First-principles data

1. gallium aluminum nitride Ga<sub>3</sub>AlN<sub>4</sub> [P3m1], neutral V<sub>N</sub> center (site 3 of 4), 32-atom host supercell, chemical potentials taken from the elemental phases: PET-OMat-S (machine-learned potential) formation energy 4.17 eV
2. cesium gold oxide CsAuO [Cmcm], (1 0 0) surface plane, 5.8 Å thick film: r²SCAN ionization energy 2.73 eV
3. Pt-Ni compound PtNi<sub>3</sub> [R-3m]: GGA-PBEsol lattice constant a 2.599 Å, lattice constant c 48.80 Å
4. dimagnesium germanide (Mg<sub>2</sub>Ge), slab cut parallel to the (111) plane, around 11 angstroms thick, outermost magnesium swapped out for beryllium: PBE0@PBE ionization energy 5.44 eV
5. zinc-blende aluminium nitride (1 1 0) surface, 9.3 Å thick film: PBE+D3 ionization energy 5.72 eV; vs measured: AlN (P63mc): ionisation energy 9.5 eV (air-exposed epitaxial film, unchanged after sputter and anneal, synchrotron ARUPS)
6. boron nitride (BN) [P-6m2], atomically thin sheet, thickness of 2 layers: rVV10 (remark: doubtful) ionization energy 5.90 eV
7. LaYGeI<sub>2</sub> [R3m], atomically thin sheet, thickness of 2 layers: HSE (remark: doubtful: the run may have ended in a false, metastable or unconverged electronic or spin state) calculated band gap 0.26 eV
8. palladium thiophosphate (Pd<sub>3</sub>P<sub>2</sub>S<sub>8</sub>) [P-3m1], atomically thin sheet, thickness of 2 layers: r²SCAN hole mass (harmonic mean over directions) 1.165 m_e
9. hexagonal Na3Sb [P63/mmc], (10-10) surface, 9.3 Å film: WC work function 3.11 eV
10. 12R-plumbous iodide [R-3m], atomically thin sheet, thickness of 2 layers: LAK ionization energy 6.50 eV
11. columbium carbide (NbC), slab cut parallel to the (001) plane, around 11 angstroms thick, outermost niobium swapped out for hafnium: r²SCAN work function 3.29 eV
12. rhombohedral Bi₂SSeTe [R3m, no. 160], sheet, 3 monolayers: DFT-LDA calculated band gap 0.17 eV
13. Bi3SbTe6 [Pm], sheet, 2 layers: r2SCAN+rVV10 (remark: doubtful) electron affinity 4.36 eV
14. Al3InP2Sb2 [P1], neutral In-on-Al antisite (site 1 of 3), 32-atom cell, from the pure elements: r2SCAN+D3(BJ) (remark: doubtful: it includes the strain energy of another functional's geometry) formation energy 0.32 eV
15. Al<sub>2</sub>Ga<sub>4</sub>P<sub>3</sub>As<sub>3</sub> [P1]: GGA-PBEsol volume 21.4 Å³ per atom
16. Pt<sub>4</sub>GeSi [Cmmm], neutral V<sub>Ge</sub> center, simulation box of 24 atoms: r²SCAN density of states within about 0.4 eV of the Fermi level 0.315 states/eV per atom